With r2SCAN+rVV10, we obtain for monoclinic Cs$_{2}$SnAs$_{2}$Se$_{9}$ (P2$_{1}$) an occupied As 4s band centre relative to the VBM of -10.86 eV, an As 4p orbital occupancy per atom of 2.9, a Se 4p orbital occupancy per atom of 4.4 and an occupied Se 4p band centre relative to the VBM of -2.62 eV.
Calculations on orthorhombic RbPbIn$_{2}$Br$_{5}$ (Cmc2$_{1}$) with r2SCAN+rVV10 yield an occupied In 5s band centre relative to the VBM of -2.57 eV, an In 5p orbital occupancy per atom of 0.8, a Br 4p orbital occupancy per atom of 5.4 and an occupied Br 4p band centre relative to the VBM of -2.50 eV.
Calculations on BeCdGe2P4 (I-4) with r2SCAN yield an occupied P 3p band centre relative to the VBM of -3.07 eV.
Calculations on monoclinic Tl$_{2}$Cd$_{3}$Cl$_{8}$ (C2/m) with r2SCAN+rVV10 yield an occupied Cl 3p band centre relative to the VBM of -1.88 eV.
Calculations on cubic Rb$_{2}$PbGeI$_{6}$ (Fm$\bar{3}$m) with r2SCAN+rVV10 yield an occupied Ge 4s band centre relative to the VBM of -7.32 eV, a Ge 4p orbital occupancy per atom of 1.9, an I 5p orbital occupancy per atom of 5.4 and an occupied I 5p band centre relative to the VBM of -2.42 eV.
With r2SCAN, we obtain for cubic AlAsTe (P2$_{1}$3) an occupied Te 5s band centre relative to the VBM of -11.48 eV, a Te 5p orbital occupancy per atom of 4.1 and an occupied Te 5p band centre relative to the VBM of -3.17 eV.
Calculations on RbK2NpBr6 (rubidium potassium neptunium bromide) (P21/c) with r2SCAN+U yield an occupied Np 5f band centre relative to the VBM of -0.31 eV, a Br 4p orbital occupancy per atom of 5.6 and an occupied Br 4p band centre relative to the VBM of -2.34 eV.
With r2SCAN+rVV10, we obtain for monoclinic NaCeAgSe$_{3}$ (P2$_{1}$/m) an occupied Se 4p band centre relative to the VBM of -2.23 eV.
Calculations on monoclinic KTl$_{2}$In$_{3}$Br$_{6}$ (C2/m) with r2SCAN+rVV10 yield an occupied In 5s band centre relative to the VBM of -2.54 eV, an In 5p orbital occupancy per atom of 0.9, a Br 4p orbital occupancy per atom of 5.4 and an occupied Br 4p band centre relative to the VBM of -2.43 eV.
With r2SCAN+rVV10, we obtain for triclinic AuTeCl$_{8}$ (P$\bar{1}$) an occupied Cl 3p band centre relative to the VBM of -2.08 eV.
With r2SCAN+rVV10, we obtain for tetragonal HgAl$_{2}$Te$_{4}$ (I$\bar{4}$) an occupied Te 5p band centre relative to the VBM of -2.15 eV.
Calculations on monoclinic Rb$_{2}$SrCeS$_{4}$ (P2/m) with r2SCAN+rVV10 yield an occupied S 3p band centre relative to the VBM of -1.14 eV.
Calculations on tetragonal Tl$_{2}$HgGeTe$_{4}$ (I$\bar{4}$2m) with r2SCAN+rVV10 yield an occupied Ge 4s band centre relative to the VBM of -9.36 eV, a Ge 4p orbital occupancy per atom of 2.4, a Te 5s orbital occupancy per atom of 1.8, an occupied Te 5s band centre relative to the VBM of -10.93 eV, a Te 5p orbital occupancy per atom of 4.4 and an occupied Te 5p band centre relative to the VBM of -2.31 eV.
Calculations on orthorhombic BaLaCuTeSe$_{2}$ (Pnma) with r2SCAN+rVV10 yield an occupied Se 4p band centre relative to the VBM of -2.74 eV.
With r2SCAN+rVV10, we obtain for orthorhombic CsLiTlI$_{3}$ (Cmcm) an occupied I 5p band centre relative to the VBM of -1.62 eV.
With r2SCAN+rVV10, we obtain for monoclinic RbAgPS$_{3}$ (C2/m) an occupied S 3p band centre relative to the VBM of -2.32 eV.